Simulation summary

crystal; symmetry; system; theory; result
stannite CZGeSe; I-42m, #121; -; r²SCAN; "thermal-conductivity-weighted median phonon mean free path at room temperature from r2SCAN BTE calculations 176.9 nm; four-phonon contribution to the total scattering rate of heat-carrying phonons at room temperature (BTE, r2SCAN) 14.8 %"
AcCu2Al5; Immm; -; r2SCAN, from the optical spectrum; plasma frequency of the Drude term 4.32 eV
Cu2InAlS4; I-4; (102) surface; r²SCAN; specific surface energy 0.64 J/m2
rhombohedral Sc4Pt3Ag; R-3m, #166; -; r²SCAN; "density 9.98 g/cm3; energy relative to competing phases 5 meV atom⁻¹; atomisation energy per atom 5.57 eV atom⁻¹; N(EF) 0.60 per eV per atom"
monoclinic Sc5GeSe5; C2/m, #12; (101) face; r2SCAN+rVV10; work function 3.86 eV
monoclinic ZrSi2O6; C2/c, #15; -; HSE; calculated Eg 6.79 eV
orthorhombic Ta2Pd3Se8; Pbam, #55; -; perturbation theory (r2SCAN); ε_inf specified in the AMSET settings 11.9
orthorhombic V5GaC2; Immm, #71; -; r2SCAN+rVV10; mean atomic volume 11.2 A^3/atom